[rev-vdW-DF2] SiHCl* on mixed Ru/Si-terminated RuSi(110) (CsCl structure): shortest bond from adsorbate Si to surface Ru = 2.44 Å, shortest bond from adsorbate Si to surface Si = 2.86 Å, Si-H bond length within the adsorbate = 1.50 Å, Si-Cl bond length within the adsorbate = 2.10 Å
[rev-vdW-DF2] SiH₂ on the (0001) surface of ruthenium: shortest bond from adsorbate Si to surface Ru = 2.38 Å, shortest bond from adsorbate H to surface Ru = 1.69 Å, longest Si-H bond length within the adsorbate = 1.88 Å